Task: estimate the r2SCAN result for silver substituting for zinc adjacent to a lithium interstitial defect in OZn (charge +1, Cs symmetry, local vibrational mode: the 4th highest of 5, mostly of atoms other than the defect's Li, in a phonon gap).
Answer: fraction of the mode's kinetic energy on an O atom 1.84 Å from the defect's Li (larger fraction of 2 such atoms) 0.31, fraction of the mode's kinetic energy on an O atom 1.84 Å from the defect's Li (smaller fraction of 2 such atoms) 0.30, fractional contribution of the defect's lithium atom to the kinetic energy of the mode 0.09, fraction of the mode's kinetic energy on a Zn atom 2.46 Å from the defect's Li atom (larger fraction of 2 such atoms) 0.03, squared amplitude of the normalized mass-weighted eigenvector on a Zn atom 2.44 Å from the defect Li 0.03 and squared amplitude of the normalised mass-weighted eigenvector on a Zn atom 2.46 Å from the defect Li, smaller of 2 such values 0.03

Q: What does r2SCAN give for Li on Ga's site next to Si on Ga's site in wurtzite GaN [P63mc] (charge 0, Cs symmetry, local vibrational mode: the 7th highest of 11, in a phonon gap)?
A: The fractional contribution of the defect's silicon atom to the kinetic energy of the mode is 0.40, the kinetic energy distribution (KED) fraction for the most strongly contributing of 3 N atoms located 1.79 Å from the defect Si is 0.12, the proportion of the vibrational mode's kinetic energy carried by an N neighbour 1.79 Å away from the Si of the defect (2nd greatest share of 3 such neighbours) is 0.06, the KE(N)/KE(mode) for N at 1.79 Å from defect Si (3rd highest ratio of 3 such atoms) is 0.05, the fraction of the mode's kinetic energy on one N atom 2.29 Å from the defect Li atom is 0.05 and the fraction of the mode's kinetic energy on one N atom 1.73 Å from the defect Si atom is 0.03.

Q: What does r2SCAN give for a calcium-site vacancy adjacent to a hydrogen interstitial defect in fluorite CaF2 (charge -1, C2v symmetry, local vibrational mode: the 4th highest of 4, mostly of atoms other than the defect's H)?
A: The fraction of the mode's kinetic energy on one F atom 1.16 Å from the defect H atom is 0.50 and the fraction of the mode's kinetic energy on one F atom 1.15 Å from the defect H atom is 0.48.

Q: What does r2SCAN give for nitrogen substituting for oxygen in ferroelectric orthorhombic HfO2 (charge +2, at a 3-fold site of O, C1 symmetry, local vibrational mode: the only one, mainly a stretch of O-N)?
A: The fractional contribution of the defect's nitrogen atom to the kinetic energy of the mode is 0.54 and the fraction of the mode's kinetic energy on one O atom 1.41 Å from the defect N atom is 0.45.

Task: estimate the r2SCAN result for Ga on Si's site next to interstitial O in 4H-SiC [P63mc] (4H polytype, charge 0, Cs symmetry, local vibrational mode: the highest of 2, mainly a stretch of C-O).
Answer: squared amplitude of the normalized mass-weighted eigenvector on a C atom 1.36 Å from the defect O 0.53, fractional contribution of the defect's oxygen atom to the kinetic energy of the mode 0.45 and angle between the c axis and the displacement of the defect O atom 32 °

Task: estimate the r2SCAN result for a gallium-site vacancy adjacent to a hydrogen interstitial defect in AsGa (charge -2, C3v symmetry, local vibrational mode: the 2nd highest of 2, a bend or wag of H across its bond to As, 2-fold degenerate).
Answer: fractional contribution of the defect's hydrogen atom to the kinetic energy of the mode 0.96 and fraction of the mode's kinetic energy on one As atom 1.51 Å from the defect H atom 0.02

Q: What does r2SCAN give for oxygen substituting for phosphorus adjacent to a gallium-site vacancy in GaP (charge -2, C3v symmetry, local vibrational mode: the 2nd highest of 2, in a phonon gap) (remark: the cell may be too small)?
A: The fractional contribution of the defect's oxygen atom to the kinetic energy of the mode is 0.59, the squared amplitude of the normalized mass-weighted eigenvector on a Ga atom 2.00 Å from the defect O, largest of 3 such values is 0.04, the kinetic energy fraction of the mode localized on the 2nd largest contributor of the 3 Ga neighbors at 2.00 Å from the defect O is 0.04, the fraction of the mode's kinetic energy on a Ga atom 2.00 Å from the defect's O atom (3rd largest fraction among 3 such atoms) is 0.04 and the angle between ⟨111⟩ and the displacement of the defect O atom is 0 °.

Q: What does r2SCAN give for Al on Zn's site next to P on Te's site in ZnTe [F-43m] (charge 0, C3v symmetry, local vibrational mode: the 2nd highest of 6 found about its light atoms, 2-fold degenerate) (remark: the defect has a further local mode, which wasn't calculated; further local modes may be missing)?
A: The fractional contribution of the defect's phosphorus atom to the kinetic energy of the mode is 0.78, the squared amplitude of the normalized mass-weighted eigenvector on a Zn atom 2.36 Å from the defect P, largest of 3 such values is 0.06, the kinetic energy fraction of the mode localized on the 2nd largest contributor of the 3 Zn neighbors at 2.36 Å from the defect P is 0.06, the fraction of the mode's kinetic energy on a Zn atom 2.36 Å from the defect's P atom (3rd largest fraction among 3 such atoms) is 0.06 and the fractional contribution of the defect's aluminum atom to the kinetic energy of the mode is 0.05.

Task: estimate the r2SCAN result for a substitutional carbon impurity adjacent to an oxygen interstitial defect in Ge (at the measured lattice, charge 0, Cs symmetry, local vibrational mode: the 2nd highest of 5).
Answer: fractional contribution of the defect's carbon atom to the kinetic energy of the mode 0.92, squared amplitude of the normalized mass-weighted eigenvector on a Ge atom 2.05 Å from the defect C 0.03, squared amplitude of the normalized mass-weighted eigenvector on a Ge atom 1.76 Å from the defect O 0.02, fractional contribution of the defect's oxygen atom to the kinetic energy of the mode 0.02 and angle between ⟨110⟩ and the displacement of the defect C atom 7 °

Task: estimate the r2SCAN result for B on Mg's site in MgO [Fm-3m] (charge -1, C4v symmetry, local vibrational mode: the only one, mainly a stretch of O-B).
Answer: fractional contribution of the defect's boron atom to the kinetic energy of the mode 0.51, fraction of the mode's kinetic energy on one O atom 1.35 Å from the defect B atom 0.46 and angle between ⟨100⟩ and the displacement of the defect B atom 0 °

Q: What does r2SCAN give for carbon substituting for aluminum adjacent to carbon substituting for aluminum in alpha-Al2O3 [R-3c] (charge -2, Ci symmetry, local vibrational mode: the 3rd highest of 5, shared by the defect's C and C)?
A: The mode kinetic energy fraction on one of the two defect C atoms is 0.33, the fractional contribution to the mode's kinetic energy from the defect's other carbon atom is 0.33, the fraction of the mode's kinetic energy on an O atom 1.31 Å from the defect's C (larger fraction of 2 such atoms) is 0.16, the fraction of the mode's kinetic energy on an O atom 1.31 Å from the defect's C (smaller fraction of 2 such atoms) is 0.16 and the inclination to the c axis of the motion of one atom of the defect's carbon pair is 36 °.

Q: What does r2SCAN give for yttrium substituting for aluminum adjacent to interstitial nitrogen in AlN (charge +2, C1 symmetry, local vibrational mode: the only one, mainly a stretch of N-N)?
A: The fractional contribution of the defect's nitrogen atom to the kinetic energy of the mode is 0.53, the squared amplitude of the normalized mass-weighted eigenvector on one N atom at a distance of 1.20 Å from the defect N is 0.47 and the angle between the c axis and the displacement of the defect N atom is 26 °.